rev-vdW-DF2 run on Ni(CH3CH(CH2)CH3)Cl adsorbed on Al/Ni-terminated NiAl(110) finished: intramolecular Ni–Cl bond length of the adsorbed species = 2.19 angstrom